Calculated properties

L11 PtCu [R-3m], Pd substituting for Pt, 1 in 16 by DFT-PBEsol -> substitution energy E_sub 0.13 eV
ordered LiCuSe0.5Te0.5 [P4mm, tetragonal], Br substituting for Te (BrTe), 1 in 4 by DFT-PBEsol -> substitution energy E_sub 0.27 eV
HgS [P63mc, hexagonal], Ga substituting for Hg (GaHg) (site 2 of 3), 1 in 18 by PBE+D3(BJ) (remark: doubtful: it includes the strain energy of another functional's geometry) -> substitution energy E_sub -0.97 eV
zinc-blende BSb, Si substituting for B (SiB), 1 in 16 by SevenNet-l3i5 (machine-learned potential) -> substitution energy E_sub 0.30 eV